DFT results

DFT-r2SCAN predicts that Ti8N5 in R-3m has a net spin moment of 0.00 μ_B/atom. DFT-r2SCAN gives Co$_{13}$Ir$_2$ in P$\bar{1}$ a net spin moment of 1.75 μ_B/atom. DFT-r2SCAN gives Tm$_3$CrO$_6$ in R$\bar{3}$ (remark: 4f moments left out; the magnetic order is undecided) a net spin moment of 0.30 μ_B/atom. DFT-r2SCAN gives CoPd5 in C2/m a net spin moment of 0.61 μ_B/atom. r²SCANh predicts that cubic perovskite SrTiO$_3$ has a net spin moment of 0.00 μ_B/atom. DFT-r2SCAN predicts that Ca$_3$Ir$_4$Si$_4$ in I$\bar{4}$3m has a net spin moment of 0.00 μ_B/atom. DFT-r2SCAN predicts that Y$_2$Co$_{15}$Al$_2$ in R$\bar{3}$m has a net spin moment of 1.23 μ_B/atom. DFT-r2SCAN predicts that Pd5Ag2Sn in I4/mmm has a net spin moment of 0.00 μ_B/atom. r²SCAN+rVV10 predicts that Ta$_5$As$_4$ in I4/m has a net spin moment of 0.00 μ_B/atom. DFT-r2SCAN predicts that Ca$_{12}$MgAg$_5$ in Immm has a net spin moment of 0.00 μ_B/atom. DFT-r2SCAN gives Ta5Se4 in I4/m a net spin moment of 0.00 μ_B/atom. DFT-r2SCAN gives Sr3MgPd in Cm a net spin moment of 0.00 μ_B/atom. DFT-r2SCAN gives Ti$_8$Tl$_4$CN$_3$ in P$\bar{3}$m1 (remark: the magnetic order is undecided) a net spin moment of 0.00 μ_B/atom. DFT-r2SCAN predicts that PtAs in P-3m1 has a net spin moment of 0.00 μ_B/atom. r²SCAN0 gives SrCa$_2$O$_3$ in P$\bar{3}$m1 a net spin moment of 0.00 μ_B/atom. DFT-HSE06 gives eitelite Na$_2$Mg(CO$_3$)$_2$ a net spin moment of 0.00 μ_B/atom. r²SCANh gives Ti$_2$SnO$_6$ in P4$_2$/mnm a net spin moment of 0.00 μ_B/atom. DFT-r2SCAN gives CsAg$_5$Te$_4$ in P2/c a net spin moment of 0.00 μ_B/atom. r²SCAN+U predicts that YFeO$_3$ in R$\bar{3}$c has a net spin moment of 0.00 μ_B/atom. DFT-HSE06 predicts that calcite-type FeBO$_3$ in R$\bar{3}$c has a net spin moment of 0.00 μ_B/atom. r²SCAN+rVV10 predicts that TlMgSbO$_4$·6H$_2$O in Pmn2$_1$ has a net spin moment of 0.00 μ_B/atom. DFT-r2SCAN gives CsMn(CN)$_3$ in Fm$\bar{3}$m a net spin moment of 0.12 μ_B/atom. DFT-r2SCAN predicts that BaLaSi$_2$ in Cmcm has a net spin moment of 0.00 μ_B/atom. HSEsol predicts that DyAgTe$_2$ in P$\bar{4}$2$_1$m (remark: 4f moments left out) has a net spin moment of 0.00 μ_B/atom. DFT-r2SCAN gives TiPdSi in Pnma a net spin moment of 0.00 μ_B/atom. r²SCAN+rVV10 predicts that BaSn$_2$Bi in P4/mmm has a net spin moment of 0.00 μ_B/atom. r²SCAN+rVV10 predicts that cadmoselite (CdSe) has a net spin moment of 0.00 μ_B/atom. DFT-r2SCAN predicts that MnCoAl$_5$ in Cmcm has a net spin moment of 0.00 μ_B/atom. DFT-r2SCAN predicts that Cs$_2$U$_3$O$_8$(TeO$_3$)$_2$ in P$\bar{1}$ has a net spin moment of 0.00 μ_B/atom. DFT-r2SCAN gives Be2SnGeSb4 in I-4 a net spin moment of 0.00 μ_B/atom. DFT-r2SCAN predicts that Sc$_2$SeS in R3m has a net spin moment of 0.00 μ_B/atom. DFT-r2SCAN gives Mg$_2$CdO$_3$ in P$\bar{3}$m1 a net spin moment of 0.00 μ_B/atom.